Task: estimate the LDA result for La₂NiPdMn₂Ge₄ [C222, No. 21] (remark: doubtful: it includes the strain energy of another functional's geometry).
Answer: energy relative to the composition-weighted average of LaPdMnGe₂ and LaNiMnGe₂ in their I4̄m2 forms -4.485 meV/atom